Simulation summary

## surface-hydroxylated (0001) α-Al₂O₃ (areal density of bridging OH = 15.3 nm⁻²), C atom (in a molecule with no bond to the surface; bonded to H and 2 C; one of 5 alike) of intact adsorbed benzaldehyde, areal coverage of 0.73 per square nanometer
PBEsol ΔSCF on r2SCAN+rVV10 geometries results
remark: its lab check passed, but had no case like this; less sure, as electrons probably drifted into a level that the hole pulls down
core-level C 1s binding energy (from the vacuum level of the adsorbate-free surface, calibrated to one measured line): 289.61 eV